First-principles data

DFT (LDA) gives ScIn3N4 (space group Pm-3m) a Hill-averaged Poisson ratio of 0.249, a longitudinal sound velocity v_l (polycrystalline) of 6.802 km s⁻¹, a polycrystalline shear wave velocity of 3.932 km s⁻¹ and a θ_D from elastic constants of 566.9 K.
vdW-DF2 gives MgZnSi2N4 (space group Pc) (-1.2% uniaxial strain along [010]) a hole effective mass (harmonic mean over directions) of 1.216 m_0.